Computed values

We ran DFT (r2SCAN) on SrIrZn3 (space group C2/m) and found that its enthalpy of formation is -0.35 eV atom⁻¹.